Zr3Si2 (space group P4/mbm), spin-orbit: if heavy / phonons alone in r2SCAN, at 300 K / phonon-limited resistivity at 300 K in r2SCAN, with any correction for spin-orbit coupling: 34.14 μΩ cm / mean free path of electrons at 300 K in r2SCAN, with any correction for spin-orbit coupling: 4.7 nm
Zr3YB8 (space group P6/mmm, hexagonal), spin-orbit: if heavy / phonons alone in r2SCAN, at 300 K / phonon-limited resistivity at 300 K in r2SCAN, with any correction for spin-orbit coupling: 10.30 μΩ cm / mean free path of electrons at 300 K in r2SCAN, with any correction for spin-orbit coupling: 23.6 nm
Sc4MgN4 (space group I4/mmm, tetragonal), spin-orbit: if heavy / phonons alone in r2SCAN, at 300 K / phonon-limited resistivity at 300 K in r2SCAN, with any correction for spin-orbit coupling: 45.98 μΩ cm / mean free path of electrons at 300 K in r2SCAN, with any correction for spin-orbit coupling: 19.8 nm
Ga4NiRbAs2 (space group R-3m, rhombohedral), spin-orbit: if heavy / phonons alone in r2SCAN, at 300 K / phonon-limited resistivity at 300 K in r2SCAN, with any correction for spin-orbit coupling: 24.92 μΩ cm / mean free path of electrons at 300 K in r2SCAN, with any correction for spin-orbit coupling: 18.2 nm
WTaPS (space group Pmm2, orthorhombic), spin-orbit: if heavy / the Boltzmann equation for a metal (on r2SCAN's electron-phonon coupling, with PBEsol's spin-orbit correction) / phonon-limited resistivity at 300 K in r2SCAN, with any correction for spin-orbit coupling: 24.41 μΩ cm / phonon-limited resistivity at 300 K along the best direction in r2SCAN, with any correction for spin-orbit coupling: 18.30 μΩ cm / ratio of the highest to the lowest resistivity by direction in r2SCAN, with any correction for spin-orbit coupling: 1.86 / mean free path of electrons at 300 K in r2SCAN, with any correction for spin-orbit coupling: 4.9 nm / Drude lifetime of the electrons at 300 K in r2SCAN, with any correction for spin-orbit coupling: 7.7 fs / resistivity at 300 K of a square wire 8 nm wide: 27.1 μΩ cm
AlZn2Rh3 (space group P4/mmm, tetragonal), spin-orbit: if heavy / phonons alone in r2SCAN, at 300 K / phonon-limited resistivity at 300 K in r2SCAN, with any correction for spin-orbit coupling: 4.15 μΩ cm / mean free path of electrons at 300 K in r2SCAN, with any correction for spin-orbit coupling: 25.7 nm
Sc4As3Te (space group R-3m, rhombohedral), spin-orbit: if heavy / the Boltzmann equation for a metal (on r2SCAN's electron-phonon coupling, with PBEsol's spin-orbit correction) / phonon-limited resistivity at 300 K in r2SCAN, with any correction for spin-orbit coupling: 29.62 μΩ cm / phonon-limited resistivity at 300 K along the best direction in r2SCAN, with any correction for spin-orbit coupling: 20.18 μΩ cm / ratio of the highest to the lowest resistivity by direction in r2SCAN, with any correction for spin-orbit coupling: 22.88 / mean free path of electrons at 300 K in r2SCAN, with any correction for spin-orbit coupling: 10.4 nm / Drude lifetime of the electrons at 300 K in r2SCAN, with any correction for spin-orbit coupling: 24.2 fs / resistivity at 300 K of a square wire 8 nm wide in r2SCAN, with any correction for spin-orbit coupling: 37.9 μΩ cm
AlZn2Ti (space group P4/mmm, tetragonal), spin-orbit: if heavy / phonons alone in r2SCAN, at 300 K / phonon-limited resistivity at 300 K in r2SCAN, with any correction for spin-orbit coupling: 9.81 μΩ cm / mean free path of electrons at 300 K in r2SCAN, with any correction for spin-orbit coupling: 15.9 nm
In7Pd9Se4 (space group R-3m, rhombohedral), spin-orbit: if heavy / phonons alone in r2SCAN, at 300 K / phonon-limited resistivity at 300 K in r2SCAN, with any correction for spin-orbit coupling: 103.34 μΩ cm / mean free path of electrons at 300 K in r2SCAN, with any correction for spin-orbit coupling: 3.9 nm
CoSc3C4 (space group Immm, orthorhombic), spin-orbit: if heavy / phonons alone in r2SCAN, at 300 K / phonon-limited resistivity at 300 K in r2SCAN, with any correction for spin-orbit coupling: 40.89 μΩ cm / mean free path of electrons at 300 K in r2SCAN, with any correction for spin-orbit coupling: 5.6 nm
Co2YB2 (space group I4/mmm, tetragonal), spin-orbit: if heavy / phonons alone in r2SCAN, at 300 K / phonon-limited resistivity at 300 K in r2SCAN, with any correction for spin-orbit coupling: 12.48 μΩ cm / mean free path of electrons at 300 K in r2SCAN, with any correction for spin-orbit coupling: 12.3 nm
NbTi2GeC (space group Cmcm, orthorhombic), spin-orbit: if heavy / phonons alone in r2SCAN, at 300 K / phonon-limited resistivity at 300 K in r2SCAN, with any correction for spin-orbit coupling: 32.17 μΩ cm / mean free path of electrons at 300 K in r2SCAN, with any correction for spin-orbit coupling: 6.4 nm
Bi2La3Te3 (space group P4/nmm, tetragonal), spin-orbit: if heavy / the Boltzmann equation for a metal (on r2SCAN's electron-phonon coupling, with PBEsol's spin-orbit correction) / phonon-limited resistivity at 300 K in r2SCAN, with any correction for spin-orbit coupling: 31.70 μΩ cm / phonon-limited resistivity at 300 K along the best direction: 21.15 μΩ cm / ratio of the highest to the lowest resistivity by direction: 774.10 / mean free path of electrons at 300 K in r2SCAN, with any correction for spin-orbit coupling: 12.0 nm / Drude lifetime of the electrons at 300 K in r2SCAN, with any correction for spin-orbit coupling: 10.6 fs / resistivity at 300 K of a square wire 8 nm wide in r2SCAN, with any correction for spin-orbit coupling: 49.7 μΩ cm
Pt5Te6 (space group R-3m, rhombohedral), spin-orbit: if heavy / the Boltzmann equation for a metal (on r2SCAN's electron-phonon coupling, with PBEsol's spin-orbit correction) / phonon-limited resistivity at 300 K in r2SCAN, with any correction for spin-orbit coupling: 26.28 μΩ cm / phonon-limited resistivity at 300 K along the best direction: 19.24 μΩ cm / ratio of the highest to the lowest resistivity by direction: 5.10 / mean free path of electrons at 300 K in r2SCAN, with any correction for spin-orbit coupling: 8.1 nm / Drude lifetime of the electrons at 300 K in r2SCAN, with any correction for spin-orbit coupling: 12.7 fs / resistivity at 300 K of a square wire 8 nm wide in r2SCAN, with any correction for spin-orbit coupling: 34.0 μΩ cm
Os4Zr3Sc (space group Im-3m, cubic), spin-orbit: if heavy / the Boltzmann equation for a metal (on r2SCAN's electron-phonon coupling, with PBEsol's spin-orbit correction) / phonon-limited resistivity at 300 K in r2SCAN, with any correction for spin-orbit coupling: 3.20 μΩ cm / phonon-limited resistivity at 300 K along the best direction in r2SCAN, with any correction for spin-orbit coupling: 3.20 μΩ cm / ratio of the highest to the lowest resistivity by direction in r2SCAN, with any correction for spin-orbit coupling: 1.00 / mean free path of electrons at 300 K in r2SCAN, with any correction for spin-orbit coupling: 56.7 nm / Drude lifetime of the electrons at 300 K in r2SCAN, with any correction for spin-orbit coupling: 58.4 fs / resistivity at 300 K of a square wire 8 nm wide in r2SCAN, with any correction for spin-orbit coupling: 24.2 μΩ cm
Zn12CuLa (space group Fm-3c, cubic), spin-orbit: if heavy / phonons alone in r2SCAN, at 300 K / phonon-limited resistivity at 300 K in r2SCAN, with any correction for spin-orbit coupling: 14.72 μΩ cm / mean free path of electrons at 300 K in r2SCAN, with any correction for spin-orbit coupling: 23.8 nm
scandium monosulfide (space group P6_3/mmc, hexagonal), spin-orbit: if heavy / phonons alone in r2SCAN, at 300 K / phonon-limited resistivity at 300 K in r2SCAN, with any correction for spin-orbit coupling: 26.81 μΩ cm / mean free path of electrons at 300 K in r2SCAN, with any correction for spin-orbit coupling: 5.9 nm
BeZr2Si2As2 (space group P-4m2, tetragonal), spin-orbit: if heavy / phonons alone in r2SCAN, at 300 K / phonon-limited resistivity at 300 K in r2SCAN, with any correction for spin-orbit coupling: 20.95 μΩ cm / mean free path of electrons at 300 K in r2SCAN, with any correction for spin-orbit coupling: 26.8 nm
CuPd5Mg3 (space group I4mm, tetragonal), spin-orbit: if heavy / phonons alone in r2SCAN, at 300 K / phonon-limited resistivity at 300 K in r2SCAN, with any correction for spin-orbit coupling: 4.72 μΩ cm / mean free path of electrons at 300 K in r2SCAN, with any correction for spin-orbit coupling: 28.5 nm
CdHf2C (space group P6_3/mmc, hexagonal), spin-orbit: if heavy / the Boltzmann equation for a metal (on r2SCAN's electron-phonon coupling, with PBEsol's spin-orbit correction) / phonon-limited resistivity at 300 K in r2SCAN, with any correction for spin-orbit coupling: 18.66 μΩ cm / phonon-limited resistivity at 300 K along the best direction in r2SCAN, with any correction for spin-orbit coupling: 13.31 μΩ cm / ratio of the highest to the lowest resistivity by direction in r2SCAN, with any correction for spin-orbit coupling: 7.19 / mean free path of electrons at 300 K in r2SCAN, with any correction for spin-orbit coupling: 9.0 nm / Drude lifetime of the electrons at 300 K: 13.6 fs / resistivity at 300 K of a square wire 8 nm wide in r2SCAN, with any correction for spin-orbit coupling: 21.3 μΩ cm
Hf4ZrAl3C7 (space group P3m1), spin-orbit: if heavy / the Boltzmann equation for a metal (on r2SCAN's electron-phonon coupling, with PBEsol's spin-orbit correction) / phonon-limited resistivity at 300 K in r2SCAN, with any correction for spin-orbit coupling: 26.29 μΩ cm / phonon-limited resistivity at 300 K along the best direction: 17.82 μΩ cm / ratio of the highest to the lowest resistivity by direction: 30.08 / mean free path of electrons at 300 K in r2SCAN, with any correction for spin-orbit coupling: 17.9 nm / Drude lifetime of the electrons at 300 K in r2SCAN, with any correction for spin-orbit coupling: 21.6 fs / resistivity at 300 K of a square wire 8 nm wide in r2SCAN, with any correction for spin-orbit coupling: 42.7 μΩ cm
dinickel boride (space group I4/mcm, tetragonal), spin-orbit: if heavy / phonons alone in r2SCAN, at 300 K / phonon-limited resistivity at 300 K in r2SCAN, with any correction for spin-orbit coupling: 8.13 μΩ cm / mean free path of electrons at 300 K in r2SCAN, with any correction for spin-orbit coupling: 10.8 nm
ZrScN2 (space group P4/mmm, tetragonal), spin-orbit: if heavy / phonons alone in r2SCAN, at 300 K / phonon-limited resistivity at 300 K in r2SCAN, with any correction for spin-orbit coupling: 10.69 μΩ cm / mean free path of electrons at 300 K in r2SCAN, with any correction for spin-orbit coupling: 10.7 nm
Zr2NbB6 (space group P6/mmm), spin-orbit: if heavy / phonons alone in r2SCAN, at 300 K / phonon-limited resistivity at 300 K in r2SCAN, with any correction for spin-orbit coupling: 7.44 μΩ cm / mean free path of electrons at 300 K in r2SCAN, with any correction for spin-orbit coupling: 15.1 nm